DFT results

With DFT-r2SCAN, we obtain for LiCu(SO4)(OH) [P21/m] a formation energy of -1.46 eV/atom.
Calculations on Zn$_2$CaK$_2$O$_4$ [C2/m] with DFT-r2SCAN yield a formation energy of -1.87 eV/atom.
Calculations on Zr2PtBe2 [P4/mbm] with DFT-r2SCAN yield a formation energy of -0.65 eV/atom.
Calculations on Mg$_2$Ba$_3$As$_4$ [C2/m] with r2SCAN+rVV10 yield a formation energy of -1.21 eV/atom.
Calculations on C12H36AlCl3O6S6 [R-3, no. 148] with r2SCAN+rVV10 yield a formation energy of -0.44 eV/atom.
With DFT-r2SCAN, we obtain for Rh$_5$CaP$_2$ [Immm] a formation energy of -0.79 eV/atom.
Calculations on SnTlCsCl$_6$ [P312] with r2SCAN+rVV10 yield a formation energy of -1.48 eV/atom.
Calculations on AcMnOsGe2 [I-4m2] with DFT-r2SCAN yield a formation energy of -0.50 eV/atom.
Calculations on Cr$_5$Mo$_{11}$ [Pm] with DFT-r2SCAN yield a formation energy of 0.12 eV/atom.
Calculations on CoPt3Sb8 [R-3] with DFT-r2SCAN yield a formation energy of -0.39 eV/atom.
Calculations on PuLaBaO$_6$ [P-31c] with DFT-r2SCAN yield a formation energy of -2.99 eV/atom.
Calculations on Ti$_6$Bi$_7$YO$_{24}$ [P1] with DFT-r2SCAN yield a formation energy of -2.47 eV/atom.
With DFT-r2SCAN, we obtain for cubic Laves phase Pt$_2$Ca a formation energy of -1.02 eV/atom.
Calculations on Sn$_4$FeLa$_2$ [Amm2] with DFT-r2SCAN yield a formation energy of -0.57 eV/atom.
Calculations on TaPaCrO$_6$ [C2/c] with r2SCAN+U yield a formation energy of -3.06 eV/atom.
With DFT-r2SCAN, we obtain for AuIrSr$_2$N [P4/mmm] a formation energy of -0.79 eV/atom.
With DFT-r2SCAN, we obtain for Mg2ZrPd [Cmcm] a formation energy of -0.32 eV/atom.
With DFT-r2SCAN, we obtain for Al$_2$AuSc [P4/mmm] a formation energy of -0.59 eV/atom.
With r2SCAN+U, we obtain for FeSb$_3$P$_4$O$_{16}$ [Pm] a formation energy of -2.07 eV/atom.
Calculations on MnBe$_2$CsCl$_8$ [P-1] with r2SCAN+U+rVV10 yield a formation energy of -1.61 eV/atom.
With DFT-r2SCAN, we obtain for Ca2NiZn7 [P-4m2] a formation energy of -0.22 eV/atom.
Calculations on Cs4K3Au3O2 [Immm] with DFT-r2SCAN yield a formation energy of -0.72 eV/atom.
With r2SCAN+rVV10, we obtain for AlSrBa$_2$O [P4/mmm] a formation energy of -1.26 eV/atom.
With r2SCAN+rVV10, we obtain for Pu$_3$NpNa$_3$S$_8$ [R-3m] a formation energy of -1.89 eV/atom.
Calculations on GaIr$_2$MgSc$_4$ [R-3m] with DFT-r2SCAN yield a formation energy of -0.75 eV/atom.
With r2SCAN+rVV10, we obtain for Bi$_3$GaCs$_6$ [P2$_1$/m] a formation energy of -0.56 eV/atom.
With r2SCAN+U+rVV10, we obtain for Tl2VBr2Cl4 [C2/m] a formation energy of -1.16 eV/atom.
With r2SCAN+rVV10, we obtain for HfMn$_2$Te$_4$ [C2/m] a formation energy of -0.69 eV/atom.
Calculations on Rb4CdPu3S8 [R-3m] with r2SCAN+rVV10 yield a formation energy of -1.71 eV/atom.
Calculations on MgCe$_2$Na$_3$S$_6$ [C2/m] with DFT-r2SCAN yield a formation energy of -1.87 eV/atom.
With DFT-r2SCAN, we obtain for Sc3N2S [P63/mmc] a formation energy of -2.14 eV/atom.
Calculations on Sr2ZnCoO2S2 [P3m1] with DFT-r2SCAN yield a formation energy of -1.94 eV/atom.